DFT results

Formula; System; Theory; Remark; Result
clean TiN(100) surface; "reaction [C4H9S]* + Ru(EtCp)(NC4H4) → EtCp* + [C4H9S]Ru(NC4H4) (Ru(EtCp)(NC4H4) = (ethylcyclopentadienyl)(pyrrolyl)ruthenium) at a full inhibitor layer of butanethiol (bound by BuSH → C4H9S* + ½ H2; 5.6 per nm²), less one molecule per cell,, 1.78 nm² supercell"; optB88-vdW//r2SCAN+rVV10; "not checked against measurements; from a constrained structure, not a true saddle; its electronic state is in doubt; the reference layer relaxed to a lower form"; "saddle-point energy relative to the isolated reactants 3.84 eV; activation barrier relative to the adsorbed state 4.56 eV"
Si(100)-(2×1) surface with one NH2 and one H per dimer and all NH2 groups aligned on one side of the row; reaction Si-H* + Hf(MeCp)2Me(OMe) → Si-Hf(MeCp)2(OMe)* + CH4 (Hf(MeCp)2Me(OMe) = methoxo(methyl)bis(methylcyclopentadienyl)hafnium), 1.18 nm² supercell; HSE06-D3(BJ)//r2SCAN+rVV10; r2SCAN+rVV10 missed its lab check on barriers; saddle-point energy relative to the isolated reactants 0.55 eV
bare Ru(0001); "reaction C4H10N* + H2 → BuNH2 + H* at a full inhibitor layer of butylamine (bound by BuNH2 → C4H10N* + ½ H2; 2.5 per nm²), 1.57 nm² cell"; optB88-vdW//r2SCAN+rVV10; "r2SCAN+rVV10 missed its lab check on layers' densities and losses; a lower path may exist"; "saddle-point energy relative to the isolated reactants 0.31 eV; maximum activation energy from any minimum along the reaction path 0.49 eV"
bare W(110); "reaction Zr(NMe2)4 → Zr(NMe2)3* + NMe2* (Zr(NMe2)4 = tetrakis(dimethylamido)zirconium) at a full inhibitor layer of butanethiol (bound by BuSH → C4H9S* + ½ H2; 6.1 per nm²), 1.48 nm² cell"; optB88-vdW//r2SCAN+rVV10; "not checked against measurements; a surface atom is drawn up, over an unknown barrier; from a constrained structure, not a true saddle"; "saddle-point energy relative to the isolated reactants 7.82 eV; activation barrier relative to the adsorbed state 8.50 eV; ETS(inhibited) − ETS(uninhibited), each at its best site 10.94 eV"